SiGeBi6O14 in C2 by r2SCAN (remark: doubtful: the cell and its end members may not have kept one structure) => energy relative to the composition-weighted average of GeBi3O7 and SiBi3O7 in their C2221 forms -1.041 meV atom⁻¹